Computed values

compound, space group, case, method, remark, result
Cd2ZnS3, P63mc, "(10-10) surface, 3.5 Å film", PET-MAD-S 1.6 (machine-learned potential), -, surface energy 0.33 J/m²
Fe2Al3, No. 139, "neutral aluminum-on-iron antisite defect (AlFe), 25 atoms per supercell", PBEsol, -, density of states within about 0.4 eV of the Fermi level 0.608 states/eV per atom; net spin moment of the cell 0.000 μB; largest spin moment on one atom 0.000 μB
L12 VCo3, -, "platinum on the vanadium site (Pt_V), 1-in-8 replacement", HSE06, -, substitution energy 2.89 eV
Mg2Ta2Ir3, No. 166, "silver on the iridium site (AgIr) (11-fold site), 1-in-12 replacement", PBEsol, -, density of states within about 0.4 eV of the Fermi level 0.426 states/eV per atom
LaNpAu4Ge4, No. 65, -, HSE06, -, density of states within about 0.4 eV of the Fermi level 0.249 states/eV per atom
KVCl6, F-43m, "neutral Cl vacancy, 32-atom cell, from the pure elements", MACE-MPA-0+D3(BJ) (machine-learned potential), -, formation energy 0.68 eV
Rb2GeClI3, Immm, -, PET-MAD-S 1.6 (machine-learned potential), -, volume 40.7 Å³ per atom
CuAgAu2In2Al2Te8, No. 5, -, r2SCAN, doubtful: the gap is so narrow that the bands may be inverted, electron effective mass 0.05 electron masses